Simulation summary

- ZnTiO3 (Cmc21), (010) surface, 13.7 Å film: hybrid DFT (HSE06) theoretical min. direct gap 4.024 eV; vs experimental value: bulk ZnTiO3 (R-3): band gap = 3.1 eV
- In₃AlO₆(11-20) (P-6m2), t_film = 3.4 Å: hybrid DFT (HSE06) theoretical min. direct gap 3.216 eV